Task: estimate the r2SCAN result for Pt2Cu5Ga in Pbam.
Answer: first-neighbor distance r(Pt–Ga) 2.55 Å and nearest-neighbour spacing d(Cu–Cu) 2.58 Å

Q: What does r2SCAN give for Mg3Ga8 in Immm?
A: The nearest-neighbour spacing d(Ga–Ga) is 2.39 Å and the first-neighbor distance r(Mg–Ga) is 2.98 Å.

Task: estimate the r²SCAN+rVV10 result for C16H20Mo6N6O22Zn in P-1.
Answer: first-neighbor distance r(O–H) 0.97 Å, first-neighbor distance r(N–H) 1.02 Å, first-neighbor distance r(C–H) 1.08 Å, first-neighbor distance r(C–N) 1.34 Å, nearest-neighbour spacing d(C–C) 1.37 Å and first-neighbor distance r(Mo–O) 1.70 Å

Task: estimate the r2SCAN result for Na2ZrSi4O11·2H2O in P21/c.
Answer: first-neighbor distance r(H–O) 0.97 Å, first-neighbor distance r(Si–O) 1.60 Å, first-neighbor distance r(Zr–O) 2.07 Å and first-neighbor distance r(Na–O) 2.35 Å

Q: What does r2SCAN give for Hf2Ta3Si4 in P2_1/c?
A: The nearest-neighbour spacing d(Si–Si) is 2.41 Å, the first-neighbor distance r(Ta–Si) is 2.53 Å and the first-neighbor distance r(Hf–Si) is 2.72 Å.

Q: What does r2SCAN give for FePd4Ag2 in R-3m?
A: The first-neighbor distance r(Fe–Pd) is 2.61 Å, the nearest-neighbour spacing d(Ag–Ag) is 2.79 Å and the nearest-neighbour spacing d(Pd–Pd) is 2.79 Å.

Task: estimate the r2SCAN result for Rb4BaGe3O9 in C2.
Answer: first-neighbor distance r(Ge–O) 1.72 Å, first-neighbor distance r(Ba–O) 2.54 Å and first-neighbor distance r(Rb–O) 2.75 Å

Task: estimate the r²SCAN+U+rVV10 result for TlBiMnCl6 in P-31c.
Answer: first-neighbor distance r(Mn–Cl) 2.55 Å, first-neighbor distance r(Bi–Cl) 2.72 Å and first-neighbor distance r(Tl–Cl) 3.15 Å

Q: What does r2SCAN give for Fe2PdPt in Cmmm?
A: The first-neighbor distance r(Fe–Pd) is 2.68 Å and the first-neighbor distance r(Fe–Pt) is 2.68 Å.

Task: estimate the r2SCAN result for MoAlGe in P3_212.
Answer: first-neighbor distance r(Al–Ge) 2.61 Å and first-neighbor distance r(Mo–Ge) 2.63 Å

Task: estimate the r2SCAN result for Hf3Ir6Si5 in Pmmn.
Answer: first-neighbor distance r(Ir–Si) 2.37 Å, first-neighbor distance r(Hf–Ir) 2.62 Å and first-neighbor distance r(Hf–Si) 2.78 Å

Q: What does r2SCAN give for Nb3Mn8Ir in P3m1?
A: The nearest-neighbour spacing d(Mn–Mn) is 2.41 Å, the first-neighbor distance r(Nb–Ir) is 2.85 Å, the first-neighbor distance r(Nb–Mn) is 2.85 Å and the nearest-neighbour spacing d(Nb–Nb) is 2.86 Å.

Task: estimate the r2SCAN result for RbMgInO3 in Cmcm.
Answer: first-neighbor distance r(Mg–O) 1.94 Å, first-neighbor distance r(In–O) 2.03 Å and first-neighbor distance r(Rb–O) 2.85 Å

Task: estimate the r²SCAN+U result for Cs2TlNpCl6 in Pmmn.
Answer: first-neighbor distance r(Np–Cl) 2.72 Å, first-neighbor distance r(Tl–Cl) 3.11 Å and first-neighbor distance r(Cs–Cl) 3.53 Å

Q: What does r2SCAN give for VRh6Sn in P4/mmm?
A: The nearest-neighbour spacing d(Rh–Rh) is 2.64 Å, the first-neighbor distance r(V–Rh) is 2.64 Å and the first-neighbor distance r(Rh–Sn) is 2.72 Å.

Q: What does r2SCAN give for SrCuScSe3 in Pnma?
A: The first-neighbor distance r(Cu–Se) is 2.46 Å, the first-neighbor distance r(Sc–Se) is 2.67 Å and the first-neighbor distance r(Sr–Se) is 3.08 Å.

Q: What does r2SCAN give for KH3As4O12 in P1?
A: The first-neighbor distance r(H–O) is 0.98 Å, the first-neighbor distance r(As–O) is 1.64 Å and the first-neighbor distance r(K–O) is 2.84 Å.

Q: What does r²SCAN+rVV10 give for La6Co2Rh in P-31m?
A: The first-neighbor distance r(La–Co) is 2.75 Å and the first-neighbor distance r(La–Rh) is 2.84 Å.

Task: estimate the r2SCAN result for B33 titanium nickelide.
Answer: first-neighbor distance r(Ti–Ni) 2.52 Å

Q: What does r²SCAN+rVV10 give for CaY4Te5 in I4/m?
A: The first-neighbor distance r(Y–Te) is 3.07 Å and the first-neighbor distance r(Ca–Te) is 3.08 Å.

Q: What does r2SCAN give for Ti8CuBi2 in C2/m?
A: The first-neighbor distance r(Ti–Cu) is 2.62 Å, the nearest-neighbour spacing d(Ti–Ti) is 2.63 Å and the first-neighbor distance r(Ti–Bi) is 2.87 Å.

Q: What does r2SCAN give for CaAgGaF6 in P-31c?
A: The first-neighbor distance r(Ga–F) is 1.90 Å, the first-neighbor distance r(Ca–F) is 2.27 Å and the first-neighbor distance r(Ag–F) is 2.47 Å.

Task: estimate the r²SCAN+rVV10 result for CoZr6Br15 in Im-3m.
Answer: first-neighbor distance r(Co–Zr) 2.48 Å and first-neighbor distance r(Zr–Br) 2.68 Å

Q: What does r²SCAN+rVV10 give for OsSe2Cl12 in Fdd2?
A: The first-neighbor distance r(Se–Cl) is 2.18 Å and the first-neighbor distance r(Os–Cl) is 2.32 Å.